The complex formed by an interstitial H atom and a N atom occupying a P lattice site in cubic GaP (charge +1, atom: Ga with 1 N at 2.06 Å and 3 P at 2.35 to 2.40 Å, 2.1 Å from the defect) was studied in r2SCAN ΔSCF (remark: such values missed their lab check, which had only other elements; one k-point can split like atoms by about 0.3 eV), where its core-level Ga 2p binding-energy shift (relative to the perfect crystal) equals 0.54 eV, its initial-state part of the Ga 2p shift (relative to the perfect crystal) equals 0.38 eV and its final-state (screening) part of the Ga 2p shift (relative to the perfect crystal) equals 0.16 eV.
Within r2SCAN ΔSCF, the nearest metal to an H on metal at an O vacancy holding one H (charge +1) in amorphous oxide with a metal composition of In:Ga:Zn = 1:1:4 (remark: not checked against measurements; a learned potential made the glass; without the cell's charged background, about 0.2 eV higher per unit of positive charge; some sites include a lasting rearrangement of the glass) is found to have a core-level Ga 2p binding-energy shift (relative to its element's mean in the defect-free film, mean over 8 sites where that is Ga) of 0.35 eV, a core-level Ga 2p binding-energy shift (relative to its element's mean in the defect-free film, lowest of 8 sites where that is Ga) of 0.09 eV, a core-level Ga 2p binding-energy shift (relative to its element's mean in the defect-free film, highest of 8 sites where that is Ga) of 0.61 eV, a core-level Zn 2p binding-energy shift (relative to its element's mean in the defect-free film, mean over 9 sites where that is Zn) of 0.46 eV, a core-level Zn 2p binding-energy shift (relative to its element's mean in the defect-free film, lowest of 9 sites where that is Zn) of 0.14 eV and a core-level Zn 2p binding-energy shift (relative to its element's mean in the defect-free film, highest of 9 sites where that is Zn) of 0.97 eV.
The complex formed by a native Ga interstitial and a S atom occupying an O lattice site in β-Ga2O3 (charge +3, on the Ga site with 4 O at 1.84 to 1.87 Å and the O site with 3 Ga at 1.84 to 1.94 Å, atom: Ga with 4 O at 1.75 to 1.90 Å and 1 Ga at 2.60 Å, part of the defect) was studied in r2SCAN ΔSCF (remark: such values missed their lab check, which had only other elements), where its core-level Ga 2p binding-energy shift (relative to the mean over Ga's sites in the perfect crystal) equals 1.72 eV, its initial-state part of the Ga 2p shift (relative to the mean over Ga's sites in the perfect crystal) equals 1.88 eV and its final-state (screening) part of the Ga 2p shift (relative to the mean over Ga's sites in the perfect crystal) equals -0.16 eV.
A Ga atom (neighbours O at 1.84, 1.86 and 1.89 Å; H at 1.58 Å; nearest metal Ga at 2.77 Å; 1.58 Å from the defect) at an O vacancy with one H 2.4 Å away (charge -1; as H on metal; the missing O was bonded to 2 Ga and 1 Zn; the metals nearest to the vacant site are Ga at 1.5 Å, Zn at 1.7 Å, Ga at 2.1 Å, Ga at 2.6 Å and Ga at 2.9 Å) in amorphous Ga-Zn oxide (Ga:Zn = 5:1) was studied in LAK ΔSCF on r2SCAN geometries (remark: not checked against measurements; a learned potential made the glass; metals trap two of the electrons; without the cell's charged background, about 0.2 eV higher per unit of positive charge), where its core-level Ga 2p binding-energy shift (relative to its element's mean in the defect-free film) equals -0.60 eV.
Within LAK ΔSCF on r2SCAN geometries, a Ga atom (neighbours O at 1.78, 1.90 and 1.97 Å; H at 1.54 Å; nearest metal Ga at 2.94 Å; 1.54 Å from the defect) at an O vacancy with one H 4.3 Å away (charge +1; as H on metal; the missing O was bonded to 1 In and 2 Ga; the metals nearest to the vacant site are Ga at 1.9 Å, In at 2.0 Å, Ga at 2.3 Å, In at 2.9 Å and Ga at 3.5 Å) in a-In-Ga-O (cation ratio In:Ga = 1:2) (remark: not checked against measurements; a learned potential made the glass; without the cell's charged background, about 0.2 eV higher per unit of positive charge) is found to have a core-level Ga 2p binding-energy shift (relative to its element's mean in the defect-free film) of -0.02 eV.
Within LAK ΔSCF on r2SCAN geometries, a Ga atom (neighbours O at 1.85, 1.89, 1.89 and 1.91 Å; nearest metal Ga at 2.95 Å) in amorphous oxide with a metal composition of In:Ga:Zn = 1:3:6 (undefected host, quenched structure no. 6) (remark: not checked against measurements; a learned potential made the glass) is found to have a core-level Ga 2p binding-energy shift (relative to its element's mean in the defect-free film) of 0.41 eV.
Within HSE06 ΔSCF on r2SCAN geometries, a Ga atom (neighbours O at 1.86, 1.98, 1.98, 1.98 and 2.03 Å; nearest metal In at 2.83 Å) in a-In-Ga-O (cation ratio In:Ga = 3:1) (undefected host, quenched structure no. 7) (remark: not checked against measurements; a learned potential made the glass) is found to have a core-level Ga 2p binding-energy shift (relative to its element's mean in the defect-free film) of 0.23 eV.
Within HSE06 ΔSCF on r2SCAN geometries, a Ga atom (with a share of the trapped electrons; neighbours O at 1.83, 1.99 and 1.99 Å; nearest metal Zn at 2.52 Å; 3.05 Å from the defect) at interstitial H (charge -1; as a hydroxyl; nearest metals Zn at 2.3 Å, Zn at 2.5 Å, Zn at 2.6 Å, Zn at 2.6 Å and Ga at 2.8 Å) in a-Ga-Zn-O (cation ratio Ga:Zn = 1:1) (remark: not checked against measurements; a learned potential made the glass; metals trap two of the electrons; without the cell's charged background, about 0.2 eV higher per unit of positive charge) is found to have a core-level Ga 2p binding-energy shift (relative to its element's mean in the defect-free film) of -0.67 eV.
The complex formed by a Ga atom occupying a Mg lattice site and a Ga atom occupying a Mg lattice site in MgO [Fm-3m, #225] (charge 0, atom: Ga with 6 O at 2.00 to 2.09 Å, part of the defect) was studied in HSE06 ΔSCF on r2SCAN geometries (remark: such values missed their lab check, which had only other elements), where its core-level Ga 2p binding-energy shift (relative to Ga on Mg's site at charge +1) equals -0.54 eV.
Within r2SCAN ΔSCF, a Ga atom (neighbours O at 1.82, 1.82 and 1.86 Å; H at 1.58 Å; nearest metal In at 2.90 Å; 1.58 Å from the defect) at an O vacancy holding two H (charge 0; as two H on metals; the missing O was bonded to 2 In and 1 Ga; nearest metals Ga at 2.0 Å, In at 2.0 Å, In at 2.2 Å, Ga at 3.2 Å and Ga at 3.4 Å) in amorphous oxide with a metal composition of In:Ga:Zn = 3:2:1 (remark: not checked against measurements; a learned potential made the glass) is found to have a core-level Ga 2p binding-energy shift (relative to its element's mean in the defect-free film) of -0.04 eV.
Within r2SCAN ΔSCF on HSE06 geometries, a Ga atom (bonded to 1 Ga at 2.37 Å and 3 As at 2.48 to 2.50 Å; bonded to the added Ga; 6.3 Å into the Al0.25Ga0.75As from the interface) at Ga on As's site (charge -2; 5.0 Å into the Al0.25Ga0.75As from the interface) in a stack of fully strained Al0.25Ga0.75As on (001) GaAs (remark: atoms' shifts narrowly missed their lab check; one small model of the interface; the alloy is an ordered stand-in; includes this model's interface dipole) is found to have a core-level Ga 2p binding-energy shift (relative to the mean line inside the GaAs without the defect) of -1.20 eV.
Within PBEsol ΔSCF on HSE06 geometries, a Ga atom (bonded to 3 N at 1.91 to 1.94 Å and 1 Cl at 2.19 Å; bonded to the added Cl; 1.1 Å into the GaN from the interface at the Ga face (0001) of GaN) at a Ga dangling bond (backed by three N) with added Cl (charge 0; 0.1 Å into the GaN from the interface at the Ga face (0001) of GaN) in a stack of Al2SiO5/GaN(0001) (remark: atoms' shifts narrowly missed their lab check; one small model of the interface; includes a wider rearrangement of the stack) is found to have a core-level Ga 2p binding-energy shift (relative to the mean line inside the GaN without the defect) of 0.47 eV, an initial-state part of the Ga 2p shift (relative to the mean line inside the GaN without the defect) of 0.39 eV and a final-state (screening) part of the Ga 2p shift (relative to the mean line inside the GaN without the defect) of 0.08 eV.
A Ga atom (with a share of the trapped electrons; neighbours O at 1.89, 1.94 and 1.95 Å; nearest metal In at 2.81 Å; 1.81 Å from the defect) at an O vacancy with one H 3.9 Å away (charge -1; as H on metal; the missing O was bonded to 1 In, 2 Ga and 1 Zn; the metals nearest to the vacant site are Ga at 1.8 Å, In at 2.0 Å, In at 2.2 Å, Zn at 2.5 Å and In at 3.2 Å) in amorphous oxide with a metal composition of In:Ga:Zn = 1:2:1 was studied in HSE06 ΔSCF on r2SCAN geometries (remark: not checked against measurements; a learned potential made the glass; the structure isn't a minimum in HSE06; metals trap two of the electrons, and in HSE06 such forms are almost never as stable as charge +1; without the cell's charged background, about 0.2 eV higher per unit of positive charge), where its core-level Ga 2p binding-energy shift (relative to its element's mean in the defect-free film) equals -0.87 eV.
Within LAK ΔSCF on r2SCAN geometries, a Ga atom (with a share of the trapped electrons; neighbours O at 1.88, 1.88 and 2.07 Å; nearest metal In at 2.72 Å; 1.45 Å from the defect) at an O vacancy (charge 0; the missing O was bonded to 2 In and 1 Ga; nearest metals Ga at 1.5 Å, In at 2.4 Å, In at 2.5 Å, Zn at 2.9 Å and Ga at 2.9 Å) in amorphous oxide with a metal composition of In:Ga:Zn = 2:3:1 (remark: not checked against measurements; a learned potential made the glass) is found to have a core-level Ga 2p binding-energy shift (relative to its element's mean in the defect-free film) of -0.69 eV.
A Ga atom (neighbours O at 1.81, 1.87 and 1.88 Å; H at 1.62 Å; nearest metal Ga at 3.09 Å; 1.62 Å from the defect) at an O vacancy holding two H (charge +2; as one H on metal and a hydroxyl; the missing O was bonded to 1 In and 2 Ga; nearest metals Ga at 1.8 Å, Ga at 1.9 Å, In at 2.5 Å, Ga at 3.2 Å and Ga at 3.6 Å) in a-In-Ga-O (cation ratio In:Ga = 1:5) was studied in HSE06 ΔSCF on r2SCAN geometries (remark: not checked against measurements; a learned potential made the glass; without the cell's charged background, about 0.2 eV higher per unit of positive charge), where its core-level Ga 2p binding-energy shift (relative to its element's mean in the defect-free film) equals 0.58 eV.
A Ga atom (bonded to 1 H at 1.84 Å and 4 N at 1.98 to 2.04 Å; bonded to the added H; 4.2 Å into the Al0.25Ga0.75N from the interface at the Ga face (0001) of GaN) at interstitial H (charge -1; 4.8 Å into the Al0.25Ga0.75N from the interface at the Ga face (0001) of GaN) in a stack of fully strained Al0.25Ga0.75N on (0001) GaN was studied in HSE06 ΔSCF (remark: atoms' shifts narrowly missed their lab check; one small model of the interface; the alloy is an ordered stand-in), where its core-level Ga 2p binding-energy shift (relative to the same atom without the defect) equals -0.70 eV.
Si on As's site next to Zn on Ga's site in zinc-blende GaAs [F-43m] (charge 0, atom: Ga with 1 Si at 2.38 Å and 3 As at 2.46 to 2.50 Å, 2.4 Å from the defect) was studied in PBEsol ΔSCF on r2SCAN geometries (remark: such values missed their lab check, which had only other elements; one k-point can split like atoms by about 0.3 eV; less sure, as charge may have moved towards the hole), where its core-level Ga 2p binding-energy shift (relative to the perfect crystal) equals -0.40 eV.
Within PBEsol ΔSCF on HSE06 geometries, a Ga atom (bonded to 1 O at 1.93 Å and 3 N at 1.93 to 1.95 Å; bonded to the added O; 1.6 Å into the GaN from the interface at the N face (000-1) of GaN) at an N dangling bond (backed by three Ga) with O in place of the N (charge 0; 1.2 Å into the GaN from the interface at the N face (000-1) of GaN) in a stack of Al2O3 on GaN(0001) (remark: atoms' shifts narrowly missed their lab check; one small model of the interface; the glass has partly ordered) is found to have a core-level Ga 2p binding-energy shift (relative to the same atom without the defect) of 0.16 eV, an initial-state part of the Ga 2p shift (relative to the same atom without the defect) of 0.06 eV and a final-state (screening) part of the Ga 2p shift (relative to the same atom without the defect) of 0.10 eV.
A Ga atom (bonded to 3 N at 1.87 to 1.89 Å; 0.0 Å from the defect's centre; 1.0 Å into the GaN from the interface) at a Ga dangling bond (backed by three N) (charge +1; 1.0 Å into the GaN from the interface) in a stack of SiO2/GaN(1-100) was studied in r2SCAN ΔSCF on HSE06 geometries (remark: atoms' shifts narrowly missed their lab check; one small model of the interface), where its core-level Ga 2p binding-energy shift (relative to the mean line inside the GaN without the defect) equals 1.66 eV.
Within HSE06 ΔSCF on r2SCAN geometries, a Ga atom (with a share of the trapped electrons; neighbours O at 1.87, 1.90 and 1.93 Å; nearest metal Zn at 2.69 Å; 1.65 Å from the defect) at an O vacancy (charge 0; the missing O was bonded to 1 In, 1 Ga and 1 Zn; nearest metals Ga at 1.7 Å, Zn at 1.7 Å, In at 2.2 Å, In at 3.0 Å and Zn at 3.3 Å) in amorphous oxide with a metal composition of In:Ga:Zn = 2:1:3 (remark: not checked against measurements; a learned potential made the glass) is found to have a core-level Ga 2p binding-energy shift (relative to its element's mean in the defect-free film) of -0.66 eV.
Within HSE06 ΔSCF, a Ga atom (bonded to 4 O at 1.89 to 2.01 Å and 1 F at 1.95 Å; bonded to the added F; 1.1 Å into the amorphous In3GaZn2O8 from the interface) at an O vacancy with added 2 F (charge 0; 0.7 Å into the amorphous In3GaZn2O8 from the interface) in a stack of a-Al2O3/a-In3GaZn2O8 stack (remark: atoms' shifts narrowly missed their lab check; one small model of the interface) is found to have a core-level Ga 2p binding-energy shift (relative to the mean line inside the amorphous In3GaZn2O8 without the defect) of 0.73 eV.